Cd2SSe [No. 166], S-site Cl (Cl_S), 14.3% Cl / PBE / a: 3.995 Å / cell length c: 19.53 Å / average distance from the dopant site to its 6 nearest neighbors: 2.949 Å / relative change in volume per atom: 1.227 %
(001)-oriented AgAsO2 surface [No. 5], 12.6 Å film / AM05 / surface energy γ: 0.3 J/m²
β-silicon nitride [No. 176], neutral Li interstitial (Li_i), 28-atom cell, Si-rich / r2SCAN (remark: doubtful: it includes the strain energy of another functional's geometry) / defect formation energy: 2.7 eV
vanadium tungsten silicide VWSi4 [No. 65], (010) facet, 11.7 Å film / PBE / mean density of states in a window of roughly ±0.2 eV centred on E_F: 0.583 states/eV per atom
strontium zirconate [No. 62] / PBEsol / theoretical band-gap energy: 3.7 eV
CdGeO3 [R-3c] / r2SCAN / a: 5.274 Å / cell length c: 12.92 Å
delta-WN [P-6m2], (11-20) surface, 7.1 Å film / PBE / mean density of states in a window of roughly ±0.2 eV centred on E_F: 0.597 states/eV per atom
tantalum carbide Ta8C5 [No. 166] / PBE / mean density of states in a window of roughly ±0.4 eV centred on E_F: 0.434 states/eV per atom